We ran CAM-B3LYP on Hf₂Pt₂GaBi [P4̄m2] and found that its computed smallest direct gap is 3.241 eV. When CuBiO₂ [P6₃/mmc] is calculated with N12-SX, the computed smallest direct gap is 2.889 eV. We ran GW (G₀W₀@HSE06) on Si₅Ge₄Sn [Imm2] and found that its computed smallest direct gap is 0.700 eV. We ran DD-PBE0 on COS [R3m] and found that its computed smallest direct gap is 8.704 eV. When MgZnMo2N4 [P-3m1] (-3.6% uniaxial strain along [0001]) is calculated with HSE06 hybrid DFT, the computed smallest direct gap is 2.382 eV. We ran PBE0 on CdHg₃STe₃ [Amm2] ((001) biaxial strain, ε = +1%) and found that its computed smallest direct gap is 0.641 eV. When Sc₂O₃ [Pbca] ((100) biaxial strain, ε = +2.4%) is calculated with DD-r2SCANH, the computed smallest direct gap is 6.638 eV. Experiment gives unstrained Sc2O3 (cubic, Ia-3) a band gap of 6.0 eV. We ran DFT-LDA on LiBaYICl₅ [P1] (constrained to the LiBaBiICl₅ lattice) and found that its computed smallest direct gap is 3.955 eV.